{"compound": "wurtzite CoO(0001) with 5.7 bridging OH per nm² (a model of cobalt's native oxide)", "system": "reaction C3H9OSi* + H2O → C3H10OSi + OH* at a full inhibitor layer of (dimethylamino)trimethylsilane (bound by SiMe3(NMe2) + H* → SiC3H9* + C2H7N; 2.8 per nm²), 1.40 nm² cell", "method": "optB88-vdW//r2SCAN+rVV10", "remark": "r2SCAN+rVV10 missed its lab check on layers' densities and losses; this method nearly closes the oxide's gap", "reaction energy (from the separated reactants to the adsorbed products) [eV]": -0.17, "reaction energy (from the separated reactants to the separated products) [eV]": 0.92, "reaction energy (from the separated reactants to the separated products, with the surface annealed) [eV]": 0.80, "desorption energy of the gaseous product [eV]": 1.08}